Computed values

Q: What does r2SCAN+rVV10 with HSE06 band edges give for a F-43m AlP(110)/Cc Cu2GeSe3(010) heterostructure?
A: The valence band offset (film relative to the substrate) is -1.32 eV and the conduction band offset (film relative to the substrate) is 0.466 eV.

Q: What does r2SCAN+rVV10 with HSE06 band edges give for monolayer MgI2 stacked on monolayer PdSe2 (remark: this method failed a lab check: barrier for holes)?
A: The valence band offset (bottom layer relative to the top layer) is 0.834 eV.

Task: estimate the r2SCAN+rVV10 result for F-43m GaAs(111)B covered by R-3m Cs2O(0001).
Answer: interfacial work of separation 0.488 J m-2, d_min (film–substrate) 3.48 angstrom and interface dipole barrier -2.75 eV

Task: estimate the r2SCAN+rVV10 with HSE06 band edges result for a P-3m1 Nd2O2S(01-11)/Fd-3m Ge(100) heterostructure, lattice match 2 (remark: 4f levels left out).
Answer: valence band offset (film relative to the substrate) -3.02 eV and conduction band offset (film relative to the substrate) 0.204 eV

Q: What does r2SCAN+rVV10 with HSE06 band edges give for Pnma HfSi(110) on F-43m ScNiBi(110) (remark: this method failed a lab check: a barrier's change between two metals on one substrate)?
A: The φBn is 0.258 eV and the φBp is -0.0539 eV.

Task: estimate the r2SCAN+rVV10 result for F-43m TiPtSn(110) covered by C2/m CuAl(11-2).
Answer: d_min (film–substrate) 2.46 angstrom and interface dipole barrier 0.242 eV

Q: What does r2SCAN+rVV10 give for Fm-3m TaN(100) covered by Fm-3m Pd(100), lattice match 2?
A: The interfacial work of separation is 3.57 J m-2, the d_min (film–substrate) is 2.38 angstrom and the contact potential difference (CPD) is 2.12 eV.

Q: What does r2SCAN+rVV10 give for Fm-3m Mg2Sn(111) covered by P-3m1 MgCl2(0001)?
A: The interfacial work of separation is 0.174 J m-2, the d_min (film–substrate) is 3.24 angstrom and the interface dipole barrier is -0.446 eV.

Task: estimate the r2SCAN+rVV10 result for Mo0.25W0.75Te2 on SnSe2 (remark: unreliable, as it has next to no gap).
Answer: Eb 15.4 meV/Å^2, interface spacing 3.66 angstrom and interfacial dipole step ΔV -0.388 eV

Q: What does r2SCAN+rVV10 with HSE06 band edges give for an I4mm BaSrTi2O6(100) [perovskite (110)]/Fd-3m La2Zr2O7(110) heterostructure?
A: The valence band offset (film relative to the substrate) is 0.339 eV and the conduction band offset (film relative to the substrate) is -1.90 eV.

Q: What does r2SCAN+rVV10 give for P63/mmc Zr(0001) on C2/m In2Ge2O7(110)?
A: The d_min (film–substrate) is 2.08 angstrom and the interface dipole barrier is -0.337 eV.

Task: estimate the r2SCAN+rVV10 with HSE06 band edges result for PtSeTe on HfNCl (remark: this method failed a lab check: barrier for holes).
Answer: valence band offset (bottom layer relative to the top layer) -2.68 eV

Task: estimate the r2SCAN+rVV10 result for I4/mmm In(101) on P63/mmc RhTe(10-10).
Answer: interfacial work of separation 1.29 J m-2, d_min (film–substrate) 2.67 angstrom and contact potential difference (CPD) -0.793 eV

Task: estimate the r²SCAN result for monoclinic InB3O6 (C2, no. 5).
Answer: density ρ 3.37 g/cc, formation energy with respect to competing phases 43 meV atom⁻¹ and cohesive energy 6.17 eV per atom

Task: estimate the r2SCAN+rVV10 with HSE06 band edges result for a P-3m1 HfS2(0001)/P63/m Si3N4(0001) heterostructure.
Answer: valence band offset (film relative to the substrate) -0.578 eV and conduction band offset (film relative to the substrate) -4.52 eV

Q: What does r²SCAN give for orthorhombic titanium tin oxide Ti3SnO8 (Cmmm, no. 65)?
A: The B0 is 228 GPa.